Q: What does r²SCAN give for the (110) surface of Co2FeSi (Fm-3m) (remark: on (110), next to Co and Fe)?
A: The DFT-r2SCAN energy of side-by-side H₂O dissociation products is -1.31 eV.

Q: What does r²SCAN give for a (111) slab of Fe₃Ni₂₀B₆ (Fm3̄m, #225) (remark: on (111), O next to Fe and Ni, H to Ni)?
A: The DFT-r2SCAN energy of side-by-side H₂O dissociation products is -1.09 eV.

Q: What does r²SCAN give for a (011̄2) slab of CuNiO₂ (R3̄m, #166) (remark: on (01−12), O next to Ni, H to O)?
A: The DFT-r2SCAN energy of side-by-side H₂O dissociation products is -0.32 eV.

Q: What does r²SCAN give for a (0001) slab of Ta₃Al₂C₂ (R3̄m, #166) (remark: on (0001), next to Al)?
A: The DFT-r2SCAN energy of side-by-side H₂O dissociation products is -2.13 eV.